We ran r2SCAN+rVV10 on BiIF2 in P3m1 and found that its E_form is -1.8 eV atom⁻¹.

When Mg3Al6Mo4Se6S14 in P3 is calculated with r2SCAN+rVV10, the E_form is -1.1 eV atom⁻¹.

We ran r2SCAN+rVV10 on Cu₂ReBr₆ in #34 and found that its E_form is -0.4 eV atom⁻¹.

We ran DFT (r2SCAN) on Ti₄NiCd₂ in #139 and found that its E_form is -0.2 eV atom⁻¹.